Computed values

According to r2SCAN+rVV10, the band of the bend of OH bonded to Si (the lower in wavenumber of 2 such; 4 modes per cell) at the reacting site before the step O-H* + SiMe3Cl → O-SiMe3* + HCl on amorphous SiO₂ surface with 4.1 OH groups per nm² (1.5 nm² cell) (remark: one small patch, and a learned potential made the glass) has a contrib. of named motion to band of 67 %.